## Ni atom dissolved interstitially in amorphous La2O3, charge +2, Fermi level at mid-gap, mean over cells' lowest sites
HSE06 on r²SCAN geometries results
remark: not checked against measurements; a learned potential made the glass; the glass settled further in some cells
solution energy (against a free Ni atom): -3.71 eV

## hafnium orthosilicate (I41/amd), lanthanum on the hafnium site (LaHf), charge +1, spin 1, about C1 symmetry, nucleus: O with 1 Si at 1.65 Å and 2 Hf at 2.16 to 2.29 Å, 2.26 Å from the atom with the most spin
PBEsol on HSE06 geometries results
remark: the defect's images may have set the spin's place
isotropic ¹⁷O hyperfine coupling a: -16.4 MHz
axial ¹⁷O hyperfine coupling b (A∥ = a + 2b): -22.9 MHz
quadrupole coupling eQVzz/h of ¹⁷O: 3.23 MHz
net spin on the atom (in its Voronoi cell): 0.287 electrons

## monoclinic hafnia (P21/c), complex formed by barium on the hafnium site and the oxygen vacancy (BaHf–VO), on the O site with 3 Hf neighbours at a mean 2.08 Å, net spin 0 μB at charge +2 and 1 μB at charge +1
r²SCAN results
remark: one charge is never the lowest (negative U); one vibration describes it poorly; from an extrapolated curve; such values missed their lab check
Huang Rhys factor (charge +2, from the geometry of charge +1): 65
Huang Rhys factor (charge +1, from the geometry of charge +2): 150

## wurtzite AlN (P63mc), Ti on Al's site, charge 0, spin 1/2, about Cs symmetry, nucleus: Al with 4 N at 1.87 to 1.90 Å, 3.13 Å from the atom with the most spin, mean of 2 alike
r²SCAN on HSE06 geometries results
remark: the sign means little, as η is near 1
quadrupole coupling eQVzz/h of ²⁷Al: -1.70 MHz

## near-interface V_Si for HfO2/SiO2 on Si0.5Ge0.5(001) with the in-plane lattice constant of Si, 7.4 Å into the Si0.5Ge0.5 from interface 1, the upper (001) face of Si0.5Ge0.5 against SiO2, at a site bonded to 4 Si
r²SCAN results
remark: one site in one model; the defect moves or rebonds away from this site; its rebonding leaves an atom further out short of a bond; not converged with the cell's size; the same calculation in HSE06 missed its lab check
transition level above valence band of Si0.5Ge0.5 (+1/-2): 0.00 eV

## niobium trialuminide (I4/mmm), D022 structure, in biaxial tension in (110), equal strains in the plane, free along its normal
RPBE results
remark: past the first instability in r2SCAN
mean in-plane true stress (at 14% biaxial strain): 21.2 GPa
mean in-plane true stress (at 16% biaxial strain): 21.7 GPa
mean in-plane true stress (at 18% biaxial strain): 21.9 GPa
mean in-plane true stress (at 20% biaxial strain): 21.8 GPa
mean in-plane true stress (at 22% biaxial strain): 21.6 GPa
mean in-plane true stress (at 24% biaxial strain): 21.1 GPa

## gas-phase reaction TiCpF3 → TiCpF2 + F
a collision-limit estimate on ωB97M-V//PBE0-D3(BJ) results
remark: not checked against measurements
log10 of an upper bound on the high-pressure rate constant in s⁻¹ (200 °C): -37.8
log10 of an upper bound on the high-pressure rate constant in s⁻¹ (300 °C): -28.2
log10 of an upper bound on the high-pressure rate constant in s⁻¹ (400 °C): -21.4

## As on a Si site at the Si-terminated NiSi2(111)/N-terminated TiN(111) coincidence interface, substituting for Si 2.0 Å from the interface plane, one solute atom per 0.88 nm², matched at 7:12 surface cells, rotated by 10.9°, TiN strained by -2.8% and -2.8%
r²SCAN results
remark: not checked against measurements; an idealized interface, with no sites tried inside the TiN
segregation energy from a substitutional site in bulk NiSi2 (negative if bound): -0.39 eV

## Mo-O bond breaking by OH⁻(aq) in MoO3 modeled as a MoO2(OH)-OMoO2OH cluster, 2 further explicit waters, etchant at 1 mol/L, hydrolysis
ωB97M-V/SMD//B3LYP-D4 results
remark: this method missed its lab check; the change with temperature is unreliable; the metal has fewer neighbors than in many solids, so may react far more easily than its film; the metal may hold too few waters; ωB97M-V's barriers on metals are below measured ones; forms with a further bridge, which can be much lower, were left out
Gibbs energy barrier at 80 °C (largest rise from the reactants or any minimum reached first): 25.4 kJ/mol
log10 of the Eyring rate per bond in s⁻¹ (80 °C, 1 mol/L of etchant): 9.1

## elementary step H2O* → OH* + H* on the Ru(0001) surface precovered by 3.1 Me-amd nm⁻², 1.59 nm² cell, Me-amd: N,N'-dimethylacetamidinate
harmonic transition-state theory on rev-vdW-DF2 results
remark: this method missed its lab check on clean surfaces' barriers
log10 of the forward rate constant in s⁻¹ (200 °C): 10.0
log10 of the forward rate constant in s⁻¹ (300 °C): 10.5
log10 of the forward rate constant in s⁻¹ (400 °C): 10.9
log10 of the backward rate constant in s⁻¹ (300 °C, per site at unit coverages): 4.9

## elementary step CH3CHNCH3* + * → CH3CNCH3* + H* on NiAl(100) with Al termination
rev-vdW-DF2 results
remark: this method missed its lab check
activation barrier from the adsorbed reactant: 0.52 eV
energy of the transition state relative to the gas-phase reactant: -1.94 eV

## vacancy-compensated Na-doped Pca2₁ HfO2, Na on 6.25% of cation sites and vacancies on 4.69% of O sites, stress-free, one quasi-random Hf30Na2O61 cell, uniform polarization reversal with oxygen crossing the cation planes, through Pbcm
LDA results
remark: not checked against measurements
switching barrier: 180.3 meV per formula unit
energy of the reversed state relative to the start, with the dopants left in place: 17.0 meV per formula unit
spontaneous polarization (half the charge switched along c): 68.3 μC/cm²